tetragonal ZnPdMg (No. 129), wavelength: 800, thickness: 10 by PBEsol, for the best-conducting or the mean polarisation (remark: above a zero of ε1 at 7.27 eV that is too damped to count) -> energy of the lowest plasmon for the best-conducting or the mean polarisation 10.73 eV
BaMgIn3 (I-4m2) by r²SCAN+rVV10, for the best-conducting or the mean polarisation -> energy of the lowest plasmon for the best-conducting or the mean polarisation 10.66 eV
cubic ZnCdLi2 (No. 216) by r²SCAN+rVV10, for the best-conducting or the mean polarisation -> energy of the lowest plasmon for the best-conducting or the mean polarisation 2.92 eV
orthorhombic Th2SbTe5 (No. 38), wavelength: 800, thickness: 10 by PBEsol, for the best-conducting or the mean polarisation (remark: above a zero of ε1 at 1.88 eV that is too damped to count) -> energy of the lowest plasmon for the best-conducting or the mean polarisation 15.94 eV
Hf4TiN5 (R-3m) by r²SCAN+rVV10, for the best-conducting or the mean polarisation -> energy of the lowest plasmon for the best-conducting or the mean polarisation 3.42 eV
trigonal Bi3Ba2KO9 (No. 164) by r²SCAN, for the best-conducting or the mean polarisation -> energy of the lowest plasmon for the best-conducting or the mean polarisation 1.80 eV
ScMgPt2 (P4/mmm) by r²SCAN, for the best-conducting or the mean polarisation (remark: above a zero of ε1 at 1.32 eV that is too damped to count) -> energy of the lowest plasmon for the best-conducting or the mean polarisation 12.41 eV
cubic SnIrTi (No. 216) by r²SCAN, for the best-conducting or the mean polarisation (remark: above a zero of ε1 at 0.89 eV that is too damped to count) -> energy of the lowest plasmon for the best-conducting or the mean polarisation 7.18 eV
orthorhombic AuSr2Si3 (No. 69) by r²SCAN, for the best-conducting or the mean polarisation -> energy of the lowest plasmon for the best-conducting or the mean polarisation 13.03 eV
trigonal Hg2Hf3B4 (No. 164), wavelength: 1064, thickness: 10 by r²SCAN, for the best-conducting or the mean polarisation (remark: above a zero of ε1 at 0.68 eV that is too damped to count) -> energy of the lowest plasmon for the best-conducting or the mean polarisation 19.13 eV
hexagonal CuSr (No. 194), wavelength: 555, thickness: 10 by PBEsol, for the best-conducting or the mean polarisation -> energy of the lowest plasmon for the best-conducting or the mean polarisation 5.48 eV
3R-Nb2CS2 by r²SCAN+rVV10, for the best-conducting or the mean polarisation -> energy of the lowest plasmon for the best-conducting or the mean polarisation 22.14 eV
orthorhombic AlScSi (No. 63) by r²SCAN, for the best-conducting or the mean polarisation -> energy of the lowest plasmon for the best-conducting or the mean polarisation 16.23 eV
orthorhombic NiScSi (No. 62) by r²SCAN+rVV10, for the best-conducting or the mean polarisation -> energy of the lowest plasmon for the best-conducting or the mean polarisation 17.06 eV
orthorhombic Nb2CsTe4 (No. 25) by r²SCAN, for the best-conducting or the mean polarisation -> energy of the lowest plasmon for the best-conducting or the mean polarisation 0.70 eV
tetragonal NbTaS (No. 129) by r²SCAN, for the best-conducting or the mean polarisation -> energy of the lowest plasmon for the best-conducting or the mean polarisation 22.14 eV